Calculated properties

| compound | system | theory | remark | result |
|---|---|---|---|---|
| pristine (110) facet of Ta | ordered monolayer of the alkyne C6H10 (R-C≡CH → RCC* + ½ H2, R = butyl), 3.72 molecules per nm², 2 per cell | rev-vdW-DF2 | this kind of calculation missed its lab check; such changes were mostly too negative | work-function modification Δϕ due to the coating -0.91 eV |
| bare rutile GeO2(110) | ordered monolayer of the carboxylic acid C11H5F17O2 (R-COOH → RCOO* + H*, R = 1H,1H,2H,2H-perfluorodecyl, H* on a surface anion), 2.24 molecules per nm², 2 per cell | rev-vdW-DF2 | this kind of calculation missed its lab check; sensitive to the slab's thickness; such changes were mostly too negative | work function shift ΔΦ on coating (vacuum-level step, excluding band bending) -1.80 eV |
| pristine (110) face of NiAl | ordered monolayer of the carboxylic acid C13H23F3O2 (R-COOH → RCOO* + ½ H2, R = 12,12,12-trifluorododecyl), 4.33 molecules per nm², 1 per cell | r²SCAN+rVV10 on rev-vdW-DF2 geometries | this kind of calculation missed its lab check; such changes were mostly too negative | work-function modification Δϕ due to the coating -0.57 eV |
| pristine (10-10) face of GaN | ordered monolayer of the phosphonic acid C11H25O3P (R-PO(OH)2 → RPO3H* + H*, R = undecyl, H* on a surface anion), 4.06 molecules per nm², 2 per cell | r²SCAN+rVV10 on rev-vdW-DF2 geometries | this kind of calculation missed its lab check; such changes were mostly too negative; protons moved, so the layer isn't quite the equation's product | work function shift ΔΦ on coating (vacuum-level step, excluding band bending) 0.61 eV |
| bare (1-102)-oriented α-Al2O3 substrate | ordered monolayer of the amine C10H6F17N (R-NH2 → RNH2*, R = 1H,1H,2H,2H-perfluorodecyl), 2.05 molecules per nm², 1 per cell | optB88-vdW on rev-vdW-DF2 geometries | this kind of calculation missed its lab check; such changes were mostly too negative | work function shift ΔΦ on coating (vacuum-level step, excluding band bending) -0.74 eV |
| pristine (110) face of RuO2 | ordered monolayer of the carboxylic acid C5H10O2 (R-COOH → RCOO* + H*, R = butyl, H* on a surface anion), 2.55 molecules per nm², 1 per cell | rev-vdW-DF2 | this kind of calculation missed its lab check; r2SCAN+rVV10's magnetism here may be an artefact; such changes were mostly too negative; without spin, though the layer may be magnetic | work-function modification Δϕ due to the coating -0.99 eV |
| pristine (111) facet of Au | ordered monolayer of the phosphonic acid C2H7O3P (R-PO(OH)2 → RPO3H* + ½ H2, R = ethyl), 3.43 molecules per nm², 1 per cell | optB88-vdW on rev-vdW-DF2 geometries | this kind of calculation missed its lab check; such changes were mostly too negative; noisy by about 0.05 eV; without the herringbone reconstruction | work-function modification Δϕ due to the coating -0.81 eV |
| pristine (100) face of TiC | ordered monolayer of the carboxylic acid C9H18O2 (R-COOH → RCOO* + ½ H2, R = octyl), 5.36 molecules per nm², 1 per cell | rev-vdW-DF2 | this kind of calculation missed its lab check; such changes were mostly too negative | work-function modification Δϕ due to the coating -0.38 eV |
| bare RuAl(110) | ordered monolayer of the sulfonic acid C4H10O3S (R-SO3H → RSO3* + ½ H2, R = butyl), 3.99 molecules per nm², 1 per cell | BEEF-vdW on rev-vdW-DF2 geometries | this kind of calculation missed its lab check; r2SCAN+rVV10's magnetism here may be an artefact; such changes were mostly too negative | work-function modification Δϕ due to the coating -0.48 eV |
| bare TiN(100) | ordered monolayer of the phosphonic acid C18H39O3P (R-PO(OH)2 → RPO3H* + ½ H2, R = octadecyl), 4.48 molecules per nm², 2 per cell | rev-vdW-DF2 | this kind of calculation missed its lab check; such changes were mostly too negative | work-function modification Δϕ due to the coating 0.37 eV |
| pristine (110) facet of Mo | ordered monolayer of the thiol C7H8S (R-SH → RS* + ½ H2, R = benzyl), 3.58 molecules per nm², 1 per cell | rev-vdW-DF2 | this kind of calculation missed its lab check; such changes were mostly too negative | work-function modification Δϕ due to the coating -1.56 eV |
| bare Rh(111) | ordered monolayer of the amine C4H11N (R-NH2 → RNH2*, R = butyl), 4.6 molecules per nm², 2 per cell | optB88-vdW on rev-vdW-DF2 geometries | this kind of calculation missed its lab check; such changes were mostly too negative; noisy by about 0.05 eV | work-function modification Δϕ due to the coating -3.12 eV |
| clean monoclinic HfO2(001) | ordered monolayer of the thiol C7H8S (R-SH → RS* + H*, R = benzyl, H* on a surface anion), 2.53 molecules per nm², 2 per cell | BEEF-vdW on rev-vdW-DF2 geometries | this kind of calculation missed its lab check; such changes were mostly too negative; the surface may rebuild to a lower form; includes a rearrangement of the surface | work function shift ΔΦ on coating (vacuum-level step, excluding band bending) -0.52 eV |
| pristine (111) facet of Ni | ordered monolayer of the phosphonic acid C2H7O3P (R-PO(OH)2 → RPO3H* + ½ H2, R = ethyl), 3.85 molecules per nm², 1 per cell | BEEF-vdW on rev-vdW-DF2 geometries | this kind of calculation missed its lab check; such changes were mostly too negative | work-function modification Δϕ due to the coating -0.98 eV |
| pristine (111) facet of Pd | ordered monolayer of the amine C12H27N (R-NH2 → RNH2*, R = dodecyl), 5.09 molecules per nm², 1 per cell | rev-vdW-DF2 | this kind of calculation missed its lab check; r2SCAN+rVV10's magnetism here may be an artefact; such changes were mostly too negative | work-function modification Δϕ due to the coating -3.23 eV |
| Si(111) with every atop Si site capped by one H atom | ordered monolayer of the alkene C8H7F9 (Si-H* + R-CH=CH2 → Si-CH2CH2R*, R = 1H,1H,2H,2H-perfluorohexyl), 3.13 molecules per nm², 2 per cell | optB88-vdW on rev-vdW-DF2 geometries | this kind of calculation missed its lab check; such changes were mostly too negative | work function shift ΔΦ on coating (vacuum-level step, excluding band bending) 0.33 eV |